Calculations on HfS2, P-3m1 phase, with 11.1% of Hf replaced by V (1.7 × 10^21 cm^-3) (layered bulk, neutral dopants in a periodic supercell, undoped r2SCAN+rVV10 lattice parameters, without SOC) with LAK on r2SCAN+rVV10 geometries (remark: not checked against measurements; the valence band edge is ill-defined) yield a calculated mean energy of the lowest majority-channel V d in-gap level relative to the valence band top of 0.10 eV, a calculated bottom of the lowest majority-spin V d level in the gap (above the valence band edge) of -0.08 eV, a calculated E_top of the lowest majority-spin V d gap level, E − E_VBM of 0.25 eV, an occupation of the lowest V d gap level in the majority-spin channel of 52 % and a share on V of the lowest majority-spin V d level in the gap of 69 %.

With TASK on r2SCAN geometries, we obtain for zinc-blende SiC (3C, F-43m) with 3.12% V substitution on the Si sublattice (1.5×10²¹ dopants/cm³) (periodically repeated neutral impurity with -42m point symmetry, at the pure host's r2SCAN lattice constants, SOC not included) (remark: not checked against measurements; another form is close in energy, and other methods may prefer it) a calculated mean energy of the lowest majority-channel V d in-gap level relative to the valence band top of 1.42 eV, a calculated bottom of the lowest majority-spin V d level in the gap (above the valence band edge) of 1.33 eV, a calculated E_top of the lowest majority-spin V d gap level, E − E_VBM of 1.49 eV, an occupation of the lowest V d gap level in the majority-spin channel of 100 % and a share on V of the lowest majority-spin V d level in the gap of 82 %.